Simulation summary

We ran r2SCAN meta-GGA on LaFe2Si2 in I4/mmm, No. 139 (spin-restricted) and found that its K0 is 115 GPa.

We ran r2SCAN meta-GGA on MnFeBe4 in F-43m and found that its formation energy is -0.22 eV per atom.

We ran r2SCAN meta-GGA on NiTaS2 in Pnma, No. 62 (spin-restricted) and found that its average volume per atom is 15.8 Å3/atom.

When HfPt2B in P6_222, No. 180 is calculated with r2SCAN meta-GGA, the average volume per atom is 15.1 Å3/atom.

When Pr5Ru3Al2 in I2_13, No. 199 is calculated with r2SCAN meta-GGA, the density is 7.22 g/cm^3, the energy above the lowest-energy combination of other phases is 3 meV per atom and the DOS at the Fermi level is 0.61 per eV per atom.

When NbVB4 in P6/mmm is calculated with r2SCAN meta-GGA, the density is 6.09 g/cm^3, the energy above the lowest-energy combination of other phases is 12 meV per atom, the cohesive energy per atom is 6.73 eV per atom and the DOS at the Fermi level is 0.37 per eV per atom.

When A-site-ordered perovskite LaCu3Fe4O12 is calculated with r²SCAN+U, the density is 6.05 g/cm^3 and the energy above the lowest-energy combination of other phases is -4 meV per atom.

We ran r2SCAN meta-GGA on Na14Bi5 in I4/m, No. 87 and found that its net magnetization is 0.00 μB/atom.

We ran r2SCAN meta-GGA on CrRh in P4/mmm and found that its net magnetization is 0.00 μB/atom.

We ran r²SCAN+U on LiV2O4 in P2_12_12, No. 18 and found that its formation energy is -2.40 eV per atom.

When AcGeN in P2_1/c, No. 14 is calculated with r²SCAN+rVV10, the formation energy is -0.92 eV per atom.

We ran r2SCAN meta-GGA on Ra2CuTeO6 in I4/mmm, No. 139 and found that its average volume per atom is 14.4 Å3/atom.

When Lu12Ni2Pb3 in I4/mmm, No. 139 is calculated with r2SCAN meta-GGA, the net magnetization is 0.00 μB/atom.

We ran r2SCAN meta-GGA on ScMnP in P-62m, No. 189 and found that its theoretical energy band gap is 0.00 eV.

When NaSrSb in F-43m is calculated with r2SCAN meta-GGA, the formation energy is -0.98 eV per atom.

We ran r2SCAN meta-GGA on Mg3Hf3Os2In2 in P4/mmm and found that its formation energy is -0.34 eV per atom.